Calculated properties

step in which adsorbed MoI4 and adsorbed SiH3 react to give adsorbed MoI3 and adsorbed SiH3I on Si-terminated Mo5Si3(110) by optB88-vdW//rev-vdW-DF2 (remark: this method puts whole depositions too far uphill) => reaction energy (each species adsorbed separately) -0.94 eV
clean GaSb(110), etch step (*Br)(*Sb)GaBr2 → the surface without it + GaBr3(g) (GaBr3 leaving; once the site has reacted with 3 Br2), 1.58 nm^2 surface supercell by HSE06-D3(BJ)//r²SCAN+rVV10 (remark: not checked against measurements) => reaction energy (to the separated products, at the best site found) 1.39 eV
surface reaction N2H4(ads) + I(ads) → NH2NH(ads) + HI(ads) on Mo(321) bearing 5.4 preadsorbed I per nm², cell cross-section 1.11 nm^2 by optB88-vdW//rev-vdW-DF2 (remark: not checked against measurements; the layer rearranges into a higher form than its reference, and a lower one may exist) => reaction energy (each species adsorbed separately) 0.98 eV
cleavage of adsorbed cyclo[CH(SiI2)CHCHCHCH] into adsorbed cyclopentadienyl and adsorbed SiI2 on the mixed Co/Si-terminated CoSi2(110) surface by r²SCAN+rVV10//rev-vdW-DF2 (remark: not checked against measurements; an adsorbate has partly split) => reaction energy (each species adsorbed separately) 0.19 eV
Ga2O3 glass, reaction Ga-O + HBr → Ga-Br + H-O of one molecule with one Ga-O bond, breaking one 1.96 Å bond, chosen for its low saddle-point energy, between an attacked Ga with 5 O ligands and a leaving O linking 3 Ga at 95° and 106° to the bond by r²SCAN+rVV10 (remark: this method missed its lab check on reaction energies; a learned potential made the glass; other bonds change too; the search is unsure in glasses with a metal; the molecule falls apart with no barrier; includes a lasting rearrangement of the glass) => reaction energy (from the free gas and the empty glass, negative if favourable) -0.90 eV
Br-terminated Si(100)-(2×1), one Br per dimer atom, etch step (*Si)2SiBr2 + Cl(g) → (*Si)SiBr2Cl + *Si• (Cl• breaking the Si-Si back bond; once the site has reacted with 1 Br2), 1.18 nm^2 surface supercell by rev-vdW-DF2//r²SCAN+rVV10 (remark: not checked against measurements; includes the strain of a crowded layer; one ligand starts as a bridge to another atom; other bonds change too; without the halogen atom's spin-orbit coupling) => reaction energy (from the separated reactants to the product) -2.04 eV
reaction Rh(CH2CHCH2)* → Rh* + CH2CHCH2* on Si-terminated MnP-type RhSi(011) (axes b < a < c) precovered with 15.2 Si per nm², cell cross-section 1.58 nm^2 by optB88-vdW//rev-vdW-DF2 (remark: this method puts whole depositions too far uphill) => reaction energy (each species adsorbed separately) -0.08 eV
surface reaction COH* → CO* + H* over ZrSi2(021), Si-terminated, axes c < a < b by rev-vdW-DF2 (remark: not checked against measurements) => reaction energy (each species adsorbed separately) -0.85 eV
Zr2Al2O7 glass, reaction Zr-O + HCl → Zr-Cl + H-O of one molecule with one Zr-O bond, one scissile bond of 2.06 Å picked for a low-energy TS, attacked Zr centre bearing 7 O, departing O bearing 1 Al and 2 Zr at 101° and 137° to the scissile bond by rev-vdW-DF2 on r²SCAN+rVV10 geometries (remark: the same calculation in r2SCAN+rVV10 missed its lab check on reaction energies; a learned potential made the glass; other bonds change too; the search is unsure in glasses with a metal; the molecule falls apart with no barrier; the attacked bond doesn't fully break) => reaction energy (from the free gas and the empty glass, negative if favourable) 0.13 eV
formation of Co(CH2CHCH)(CO)3* and H* from Co(CH2CHCH2)(CO)3* on the Co/Si-terminated CoSi(100) slab with CO preadsorbed at a surface density of 3.8 nm⁻², cell cross-section 1.56 nm^2 by r²SCAN+rVV10//rev-vdW-DF2 (remark: this method puts whole depositions too far uphill; the slab's lower magnetic state isn't used) => reaction energy (each species adsorbed separately) -0.15 eV
borosilicate glass with four B to 15 Si (modelled as Si30B8O72), reaction B-O + H2 → B-H + H-O of one molecule with one B-O bond, at one 1.37 Å bond picked as typical, with the attacked B bonded to 3 O, and the leaving O to 1 B and 1 Si at an angle of 118° to the bond by rev-vdW-DF2 on r²SCAN+rVV10 geometries (remark: the same calculation in r2SCAN+rVV10 missed its lab check on reaction energies; the glass is a bond-switching model; the attacked bond doesn't fully break) => reaction energy (from the free gas and the empty glass, negative if favourable) 0.97 eV
amorphous SiO2 with 1.4 free OH per nm², ligand transfer O* + TaF5 → O-TaF4* + F*, which hands F to a top Si atom (originally bonded to 4 O), 1.45 nm² cell by r²SCAN+rVV10 (remark: not checked against measurements; one patch of a glass that a learned potential made; other bonds change too; the site is in a strained three-membered ring; the surface is metastable, as it has a lower form) => reaction energy (from the separated reactants to the product) -2.27 eV